Calculated properties

monoclinic HfO2 (space group P21/c), Ba on Hf's site next to S on O's site, charge -2, on the O site with 3 Hf at 2.04 to 2.14 Å by r²SCAN (remark: such values missed their lab check) -> O 1s XPS binding energy shift from the pristine host (initial-state approximation, one atom 3.6 Å away from the defect center) -0.75 eV, O 1s XPS binding energy shift from the pristine host (initial-state approximation, one atom 3.7 Å away from the defect center) -0.86 eV, O 1s XPS binding energy shift from the pristine host (initial-state approximation, one atom 3.8 Å away from the defect center) -0.32 eV, O 1s XPS binding energy shift from the pristine host (initial-state approximation, one atom 4.0 Å away from the defect center) -0.61 eV, O 1s XPS binding energy shift from the pristine host (initial-state approximation, one atom 4.4 Å away from the defect center) -0.66 eV, O 1s XPS binding energy shift from the pristine host (initial-state approximation, one atom 5.4 Å away from the defect center) -0.62 eV
monoclinic ZrO<sub>2</sub>, (Nb<sub>Zr</sub> + C<sub>O</sub>) complex, charge -1, on the O site with 4 Zr at 2.15 to 2.27 Å by r²SCAN (remark: such values missed their lab check) -> O 1s BE(defective) − BE(pristine), initial state only, single atom, higher-valued of 2 kinds of site at 3.2 Å from the defect centre -0.17 eV, oxygen 1s initial-state core-level shift (CLS) in binding energy with respect to the pristine crystal, for the one atom with the lower value among 2 inequivalent types 3.4 Å from the center of the defect -0.26 eV, O 1s BE(defective) − BE(pristine), initial state only, single atom, higher-valued of 2 kinds of site at 3.4 Å from the defect centre -0.18 eV, O 1s XPS binding energy shift from the pristine host (initial-state approximation, one atom 3.5 Å away from the defect center) -0.18 eV, O 1s XPS binding energy shift from the pristine host (initial-state approximation, one atom 3.7 Å away from the defect center) -0.20 eV, O 1s XPS binding energy shift from the pristine host (initial-state approximation, one atom 4.4 Å away from the defect center) -0.24 eV
α-Al<sub>2</sub>O<sub>3</sub> (space group R-3c, rhombohedral), (N<sub>O</sub> + Ga<sub>Al</sub>) complex, charge +3 by r²SCAN (remark: such values missed their lab check) -> O 1s XPS binding energy shift from the pristine host (initial-state approximation, one atom 2.1 Å away from the defect center) 1.58 eV, O 1s XPS binding energy shift from the pristine host (initial-state approximation, one atom 2.2 Å away from the defect center) 4.16 eV, mean initial-state O 1s binding energy shift of 2 atoms at 2.3 Å from the defect centre, relative to the pristine crystal 1.55 eV, O 1s XPS binding energy shift from the pristine host (initial-state approximation, one atom 2.5 Å away from the defect center) 1.48 eV, oxygen 1s initial-state core-level shift (CLS) in binding energy with respect to the pristine crystal, for the one atom with the lower value among 2 inequivalent types 2.8 Å from the center of the defect 1.03 eV, O 1s BE(defective) − BE(pristine), initial state only, single atom, higher-valued of 2 kinds of site at 2.8 Å from the defect centre 4.18 eV
cubic Y2O3 (space group Ia-3), Zr on Y's site next to a vacancy of O, charge +1, on the Y site with 6 O at 2.25 to 2.33 Å by r²SCAN (remark: such values missed their lab check) -> oxygen 1s initial-state core-level shift (CLS) in binding energy with respect to the pristine crystal, for the one atom with the lower value among 2 inequivalent types 3.6 Å from the center of the defect 0.24 eV, O 1s BE(defective) − BE(pristine), initial state only, single atom, higher-valued of 2 kinds of site at 3.6 Å from the defect centre 0.30 eV, O 1s XPS binding energy shift from the pristine host (initial-state approximation, one atom 3.8 Å away from the defect center) 0.26 eV, O 1s XPS binding energy shift from the pristine host (initial-state approximation, one atom 4.5 Å away from the defect center) 0.24 eV, O 1s XPS binding energy shift from the pristine host (initial-state approximation, one atom 4.6 Å away from the defect center) 0.20 eV